Calculated properties

[HSE06-D3(BJ)//r²SCAN+rVV10 with a CCSD(T) cluster correction] β-Si3N4(0001) with 6.0 OH and 6.0 NH per nm², etch step (*N)Si(OH)3 + H2O(g) + H2O(g) → *NH + H2O(g) + Si(OH)4(g) (H2O breaking the last Si-N back bond, with a second H2O as the proton's relay; once the site has reacted with 2 H2O), 1.50 nm² cell (remark: not checked against measurements; the reference surface relaxed to a lower form; the surface is metastable, as it has a lower form): co-adsorption energy of both molecules before reaction (negative if bound) = -1.07 eV, reaction energy (from the separated reactants to the separated products) = 0.01 eV, reaction energy (from the separated reactants to the adsorbed products, before desorption) = -1.43 eV, desorption energy of both gaseous products = 1.44 eV
[rev-vdW-DF2//r²SCAN+rVV10] single-silanol-terminated (101) surface of α-cristobalite SiO2 with a hydroxyl density of 4.9 nm⁻², etch step (*CH2)2(*O)SiF + HF(g) + NH3(g) → (*CH2)2SiF2 + *OH + NH3(g) (HF breaking the Si-O back bond, with NH3 as the proton's relay; CH2 in place of two of the site's O neighbours), simulation cell of 1.63 nm² (remark: not checked against measurements): co-adsorption energy of both molecules before reaction (negative if bound) = -1.48 eV, reaction energy (from the separated reactants to the separated products) = 0.06 eV, reaction energy (from the separated reactants to the separated products, at the best site found) = -0.12 eV, reaction energy (from the separated reactants to the adsorbed products, before desorption) = -0.43 eV